First-principles data

[r2SCAN+rVV10] skutterudite Sn3Ir2Te3: bulk modulus = 98 GPa
[r2SCAN] rhombohedral Mn6Fe7 in R-3m: bulk modulus = 117 GPa
[r2SCAN+rVV10] yavapaiite-type BaZr(PO4)2: bulk modulus = 61 GPa
[r2SCAN] hexagonal Hf2TaAlC2 in P6_3/mmc: bulk modulus = 181 GPa
[r2SCAN] tetragonal Mn6ZnGaN2 in P4/mmm: bulk modulus = 111 GPa
[r2SCAN] orthorhombic Dy3Ni3Cu in Cmcm: bulk modulus = 96 GPa
[r2SCAN] tetragonal TaNb4W4 in I4/mmm: bulk modulus = 235 GPa
[r2SCAN] Hf3CoAl2C in Fd-3m: bulk modulus = 172 GPa
[r2SCAN+rVV10] Mg3(BO3)F3 in P63/m: bulk modulus = 119 GPa
[r2SCAN] monoclinic LaSm3O6 in Cm: bulk modulus = 138 GPa
[r2SCAN] monoclinic Hf3Te4 in C2/m: bulk modulus = 66 GPa
[r2SCAN] trigonal Pt2Ga2Al in P-3m1: bulk modulus = 162 GPa